Simulation summary

compound	system	functional	remark	result
amorphous oxide of Ga and Zn in the atomic ratio 1:5	O atom (bonded to 1 Ga and 2 Zn at 1.80 to 1.91 Å), defect-free, melt-quenched sample 3	HSE06 on r²SCAN geometries	such values missed their lab check; a learned potential made the glass; the sign means little, as η is near 1	nuclear quadrupole coupling constant C_Q of ¹⁷O -4.65 MHz
amorphous oxide of Ga and Zn in the atomic ratio 1:2	O atom (bonded to 2 Ga and 1 Zn at 1.85 to 1.97 Å), defect-free, melt-quenched sample 6	r2SCAN	such values missed their lab check; a learned potential made the glass	nuclear quadrupole coupling constant C_Q of ¹⁷O 4.79 MHz; asymmetry η_Q of the quadrupole coupling tensor 0.70
amorphous oxide of In and Ga in the atomic ratio 2:1	O atom (bonded to 3 In and 1 Ga at 2.14 to 2.29 Å), defect-free, melt-quenched sample 3	HSE06 on r²SCAN geometries	such values missed their lab check; a learned potential made the glass	nuclear quadrupole coupling constant C_Q of ¹⁷O 3.11 MHz
amorphous In-Ga-Zn oxide (In:Ga:Zn = 10:1:1)	O atom (bonded to 4 In; 3.55 Å from the defect) at two interstitial H from a split H2 (charge 0; as one H on metal and a hydroxyl; the metals nearest to either H are In at 1.9 Å, In at 2.0 Å, In at 2.5 Å, In at 2.6 Å and In at 2.7 Å)	HSE06 on r²SCAN geometries	such values missed their lab check; a learned potential made the glass	nuclear quadrupole coupling constant C_Q of ¹⁷O 1.84 MHz
amorphous oxide of Ga and Zn in the atomic ratio 2:1	O atom (bonded to 3 Ga; 2.78 Å from the defect) at interstitial H (charge -1; as H on metal; nearest metals Ga at 1.6 Å, Ga at 2.7 Å, Zn at 2.8 Å, Zn at 3.0 Å and Ga at 3.0 Å)	HSE06 on r²SCAN geometries	such values missed their lab check; a learned potential made the glass; usually not the lowest form at this charge; includes a lasting rearrangement of the glass	nuclear quadrupole coupling constant C_Q of ¹⁷O 4.32 MHz
amorphous InGaZnO4 (cooled at 3 K/ps)	O atom (bonded to 3 In and 1 Ga; 2.53 Å from the defect) at an O vacancy with one H 2.4 Å away (charge -1; as H on metal; the missing O was bonded to 2 Ga and 1 Zn; the metals nearest to the vacant site are Zn at 1.4 Å, Ga at 1.4 Å, Ga at 2.0 Å, Zn at 3.4 Å and Zn at 3.7 Å)	LAK on r²SCAN geometries	such values missed their lab check; a learned potential made the glass; it may ionize in a larger cell; metals trap two of the electrons, and in HSE06 such forms are almost never as stable as charge +1	nuclear quadrupole coupling constant C_Q of ¹⁷O -1.54 MHz
amorphous oxide of In and Zn in the atomic ratio 5:1	O atom (bonded to 3 In; to 4 In without the defect; 2.52 Å from the defect) at interstitial H (charge -1; as H on metal; nearest metals In at 1.7 Å, In at 2.5 Å, In at 3.1 Å, In at 3.3 Å and In at 3.4 Å)	HSE06 on r²SCAN geometries	such values missed their lab check; a learned potential made the glass; usually not the lowest form at this charge; includes a lasting rearrangement of the glass	nuclear quadrupole coupling constant C_Q of ¹⁷O 5.49 MHz
a-In–Ga–Zn–O with cation ratio In:Ga:Zn = 4:1:1	O atom (bonded to 2 In and 2 Zn; 3.33 Å from the defect) at an O vacancy holding two H (charge +2; as one H on metal and a hydroxyl; the missing O was bonded to 4 In; nearest metals In at 2.1 Å, In at 2.3 Å, In at 2.5 Å, In at 2.6 Å and Ga at 3.3 Å)	r2SCAN	such values missed their lab check; a learned potential made the glass	nuclear quadrupole coupling constant C_Q of ¹⁷O -1.70 MHz; asymmetry η_Q of the quadrupole coupling tensor 0.42
a-In–Ga–Zn–O with cation ratio In:Ga:Zn = 1:2:1	O atom (bonded to 1 In, 1 Ga and 1 Zn; 2.71 Å from the defect) at interstitial H (charge -1; as H on metal; nearest metals Ga at 1.6 Å, Zn at 2.1 Å, In at 2.8 Å, Zn at 3.0 Å and Zn at 3.2 Å)	HSE06 on r²SCAN geometries	such values missed their lab check; a learned potential made the glass; usually not the lowest form at this charge	nuclear quadrupole coupling constant C_Q of ¹⁷O 5.19 MHz
amorphous In-Ga-Zn oxide (In:Ga:Zn = 1:3:2)	O atom (bonded to 2 Ga and 1 Zn; to 2 Ga and 2 Zn without the defect; 2.10 Å from the defect) at an O vacancy (charge 0; the missing O was bonded to 2 Ga and 2 Zn; nearest metals Zn at 1.5 Å, Ga at 1.5 Å, Zn at 2.3 Å, Ga at 2.3 Å and Ga at 3.5 Å)	r2SCAN	such values missed their lab check; a learned potential made the glass	nuclear quadrupole coupling constant C_Q of ¹⁷O 5.57 MHz; asymmetry η_Q of the quadrupole coupling tensor 0.41
amorphous oxide of In and Zn in the atomic ratio 1:3	O atom (bonded to 2 In and 2 Zn; 3.17 Å from the defect) at an O vacancy with one H 3.5 Å away (charge -1; as H on metal; the missing O was bonded to 1 In and 3 Zn; the metals nearest to the vacant site are Zn at 1.5 Å, Zn at 2.0 Å, Zn at 2.1 Å, In at 2.1 Å and In at 3.5 Å)	HSE06 on r²SCAN geometries	such values missed their lab check; a learned potential made the glass; it may ionize in a larger cell; metals trap two of the electrons, and in HSE06 such forms are almost never as stable as charge +1; the sign means little, as η is near 1	nuclear quadrupole coupling constant C_Q of ¹⁷O 2.29 MHz
amorphous oxide of In and Zn in the atomic ratio 2:1	O atom (bonded to 3 In and 1 Zn; 3.07 Å from the defect) at an O vacancy (charge +2; the missing O was bonded to 3 In; nearest metals In at 2.1 Å, In at 2.5 Å, In at 2.8 Å, Zn at 3.0 Å and Zn at 3.3 Å)	HSE06 on r²SCAN geometries	such values missed their lab check; a learned potential made the glass; includes a lasting rearrangement of the glass	nuclear quadrupole coupling constant C_Q of ¹⁷O 5.35 MHz
amorphous oxide of In and Ga in the atomic ratio 3:1	O atom (bonded to 4 In at 2.15 to 2.35 Å), defect-free, melt-quenched sample 5	HSE06 on r²SCAN geometries	such values missed their lab check; a learned potential made the glass	nuclear quadrupole coupling constant C_Q of ¹⁷O 1.99 MHz
amorphous oxide of Ga and Zn in the atomic ratio 5:1	O atom (bonded to 2 Ga and 1 Zn; 2.66 Å from the defect) at an O vacancy holding one H (charge +1; as H on metal; the missing O was bonded to 3 Ga; nearest metals Ga at 1.9 Å, Ga at 2.0 Å, Ga at 2.3 Å, Ga at 3.4 Å and Ga at 3.4 Å)	HSE06 on r²SCAN geometries	such values missed their lab check; a learned potential made the glass	nuclear quadrupole coupling constant C_Q of ¹⁷O 5.94 MHz
amorphous In2O3	O atom (neighbours In at 2.12 Å (which has 6 O), In at 2.14 Å (3 O), In at 2.15 Å (6 O); 2.67 Å from the defect) at an O vacancy holding two H (charge 0; as two H on metals; the missing O was bonded to 3 In; nearest metals In at 2.2 Å, In at 2.3 Å, In at 2.4 Å, In at 3.2 Å and In at 3.2 Å)	r2SCAN	such values missed their lab check; a learned potential made the glass	nuclear quadrupole coupling constant C_Q of ¹⁷O 4.02 MHz; asymmetry η_Q of the quadrupole coupling tensor 0.71
amorphous In-Ga-Zn oxide (In:Ga:Zn = 5:1:6)	O atom (bonded to 2 In and 2 Zn; 3.28 Å from the defect) at an O vacancy (charge 0; the missing O was bonded to 2 In and 2 Zn; nearest metals In at 1.6 Å, In at 1.9 Å, Zn at 2.3 Å, Zn at 2.7 Å and Zn at 2.9 Å)	LAK on r²SCAN geometries	such values missed their lab check; a learned potential made the glass; the sign means little, as η is near 1	nuclear quadrupole coupling constant C_Q of ¹⁷O -2.10 MHz
amorphous oxide of In and Zn in the atomic ratio 1:2	O atom (bonded to 2 In and 2 Zn; 3.36 Å from the defect) at an O vacancy holding two H (charge +2; as one H on metal and a hydroxyl; the missing O was bonded to 2 In and 1 Zn; nearest metals Zn at 1.9 Å, In at 2.0 Å, In at 2.0 Å, In at 3.2 Å and Zn at 3.9 Å)	r2SCAN	such values missed their lab check; a learned potential made the glass	nuclear quadrupole coupling constant C_Q of ¹⁷O 1.73 MHz; asymmetry η_Q of the quadrupole coupling tensor 0.70
a-In–Ga–Zn–O with cation ratio In:Ga:Zn = 3:1:2	O atom (bonded to 2 In and 1 Zn; 3.72 Å from the defect) at interstitial H (charge -1; as a hydroxyl; nearest metals In at 2.5 Å, In at 2.6 Å, Zn at 2.6 Å, Zn at 2.7 Å and Zn at 2.7 Å)	HSE06 on r²SCAN geometries	such values missed their lab check; a learned potential made the glass; metals trap two of the electrons, and in HSE06 such forms are almost never as stable as charge +1; includes a lasting rearrangement of the glass	nuclear quadrupole coupling constant C_Q of ¹⁷O 5.67 MHz
a-In–Ga–Zn–O with cation ratio In:Ga:Zn = 1:3:6	O atom (bonded to 1 Ga and 3 Zn; 3.66 Å from the defect) at an O vacancy (charge +2; the missing O was bonded to 1 Ga and 3 Zn; nearest metals Zn at 2.2 Å, Ga at 2.3 Å, Zn at 2.5 Å, Zn at 2.6 Å and Ga at 3.1 Å)	LAK on r²SCAN geometries	such values missed their lab check; a learned potential made the glass; includes a lasting rearrangement of the glass; the sign means little, as η is near 1	nuclear quadrupole coupling constant C_Q of ¹⁷O -2.49 MHz
amorphous oxide of In and Ga in the atomic ratio 1:2	O atom (bonded to 2 In and 2 Ga; 3.38 Å from the defect) at interstitial H (charge -1; as H on metal; nearest metals Ga at 1.6 Å, In at 2.1 Å, Ga at 2.8 Å, Ga at 2.8 Å and Ga at 2.8 Å)	r2SCAN	such values missed their lab check; a learned potential made the glass; usually not the lowest form at this charge; the sign means little, as η is near 1	nuclear quadrupole coupling constant C_Q of ¹⁷O 2.30 MHz; asymmetry η_Q of the quadrupole coupling tensor 0.93
a-In–Ga–Zn–O with cation ratio In:Ga:Zn = 2:1:3	O atom (bonded to 1 Ga and 2 Zn; 2.90 Å from the defect) at interstitial H (charge -1; as a hydroxyl; nearest metals Ga at 2.3 Å, Zn at 2.6 Å, Ga at 2.6 Å, In at 2.8 Å and In at 2.8 Å)	r2SCAN	such values missed their lab check; a learned potential made the glass; metals trap two of the electrons, and in HSE06 such forms are almost never as stable as charge +1; includes a lasting rearrangement of the glass	nuclear quadrupole coupling constant C_Q of ¹⁷O 3.56 MHz; asymmetry η_Q of the quadrupole coupling tensor 0.74
amorphous oxide of In and Zn in the atomic ratio 1:1	O atom (bonded to 4 In; 2.93 Å from the defect) at interstitial H (charge -1; as a hydroxyl; nearest metals In at 2.6 Å, Zn at 2.6 Å, In at 2.6 Å, In at 2.9 Å and Zn at 2.9 Å)	HSE06 on r²SCAN geometries	such values missed their lab check; a learned potential made the glass; metals trap two of the electrons, and in HSE06 such forms are almost never as stable as charge +1; includes a lasting rearrangement of the glass	nuclear quadrupole coupling constant C_Q of ¹⁷O 1.98 MHz
a-In–Ga–Zn–O with cation ratio In:Ga:Zn = 3:2:1	O atom (bonded to 2 In and 1 Ga; 3.62 Å from the defect) at interstitial H (charge -1; as a hydroxyl; nearest metals Ga at 2.4 Å, In at 2.7 Å, Ga at 2.8 Å, Ga at 3.0 Å and Ga at 3.0 Å)	r2SCAN	such values missed their lab check; a learned potential made the glass; metals trap two of the electrons, and in HSE06 such forms are almost never as stable as charge +1	nuclear quadrupole coupling constant C_Q of ¹⁷O 5.39 MHz; asymmetry η_Q of the quadrupole coupling tensor 0.55
amorphous Ga2O3	O atom (bonded to 3 Ga; 1.97 Å from the defect) at an O vacancy (charge +2; the missing O was bonded to 4 Ga; nearest metals Ga at 2.1 Å, Ga at 2.1 Å, Ga at 2.3 Å, Ga at 2.4 Å and Ga at 3.1 Å)	r2SCAN	such values missed their lab check; a learned potential made the glass	nuclear quadrupole coupling constant C_Q of ¹⁷O 5.48 MHz; asymmetry η_Q of the quadrupole coupling tensor 0.67
amorphous oxide of Ga and Zn in the atomic ratio 1:1	O atom (bonded to 1 Ga and 2 Zn; 3.91 Å from the defect) at an O vacancy (charge +2; the missing O was bonded to 1 Ga and 3 Zn; nearest metals Ga at 2.1 Å, Zn at 2.7 Å, Zn at 2.8 Å, Zn at 2.9 Å and Ga at 3.2 Å)	r2SCAN	such values missed their lab check; a learned potential made the glass; includes a lasting rearrangement of the glass	nuclear quadrupole coupling constant C_Q of ¹⁷O 4.31 MHz; asymmetry η_Q of the quadrupole coupling tensor 0.79
amorphous In-Zn oxide (In:Zn = 1:5)	O atom (bonded to 4 Zn; 2.92 Å from the defect) at an O vacancy holding one H (charge -1; as H on metal; the missing O was bonded to 1 In and 3 Zn; nearest metals Zn at 1.9 Å, Zn at 2.0 Å, Zn at 2.1 Å, In at 2.6 Å and Zn at 3.1 Å)	r2SCAN	such values missed their lab check; a learned potential made the glass; metals trap two of the electrons, and in HSE06 such forms are almost never as stable as charge +1	nuclear quadrupole coupling constant C_Q of ¹⁷O 0.59 MHz; asymmetry η_Q of the quadrupole coupling tensor 0.39
amorphous In-Ga oxide (In:Ga = 1:1)	O atom (bonded to 2 In and 2 Ga; 3.08 Å from the defect) at interstitial H (charge -1; as a hydroxyl; nearest metals Ga at 2.3 Å, Ga at 2.6 Å, In at 2.6 Å, In at 2.9 Å and Ga at 3.1 Å)	HSE06 on r²SCAN geometries	such values missed their lab check; a learned potential made the glass; metals trap two of the electrons, and in HSE06 such forms are almost never as stable as charge +1; includes a lasting rearrangement of the glass	nuclear quadrupole coupling constant C_Q of ¹⁷O -3.98 MHz
amorphous In-Ga oxide (In:Ga = 1:5)	O atom (bonded to 3 Ga; 3.16 Å from the defect) at an O vacancy holding one H (charge -1; as H on metal; the missing O was bonded to 1 In and 2 Ga; nearest metals Ga at 1.4 Å, Ga at 1.6 Å, In at 2.4 Å, Ga at 2.9 Å and Ga at 3.4 Å)	r2SCAN	such values missed their lab check; a learned potential made the glass; metals trap two of the electrons, and in HSE06 such forms are almost never as stable as charge +1	nuclear quadrupole coupling constant C_Q of ¹⁷O 4.31 MHz; asymmetry η_Q of the quadrupole coupling tensor 0.12
a-In–Ga–Zn–O with cation ratio In:Ga:Zn = 2:3:1	O atom (bonded to 2 In and 1 Ga; 3.10 Å from the defect) at an O vacancy (charge 0; the missing O was bonded to 2 In and 2 Ga; nearest metals In at 1.9 Å, Ga at 1.9 Å, Ga at 2.4 Å, In at 2.4 Å and In at 3.6 Å)	r2SCAN	such values missed their lab check; a learned potential made the glass	nuclear quadrupole coupling constant C_Q of ¹⁷O 5.14 MHz; asymmetry η_Q of the quadrupole coupling tensor 0.12
a-In–Ga–Zn–O with cation ratio In:Ga:Zn = 1:4:1	O atom (bonded to 3 Ga and 1 Zn; to 2 Ga and 1 Zn without the defect; 3.33 Å from the defect) at an O vacancy holding one H (charge +1; as H on metal; the missing O was bonded to 1 In, 1 Ga and 1 Zn; nearest metals Ga at 1.9 Å, In at 2.2 Å, Zn at 2.2 Å, Ga at 3.4 Å and Ga at 3.6 Å)	LAK on r²SCAN geometries	such values missed their lab check; a learned potential made the glass	nuclear quadrupole coupling constant C_Q of ¹⁷O -2.59 MHz
amorphous In-Ga-Zn oxide (In:Ga:Zn = 3:1:1)	O atom (bonded to 3 In and 1 Zn; 3.80 Å from the defect) at an O vacancy (charge 0; the missing O was bonded to 2 In and 2 Zn; nearest metals Zn at 1.6 Å, Zn at 1.8 Å, In at 1.8 Å, In at 2.5 Å and Zn at 3.7 Å)	HSE06 on r²SCAN geometries	such values missed their lab check; a learned potential made the glass	nuclear quadrupole coupling constant C_Q of ¹⁷O -1.62 MHz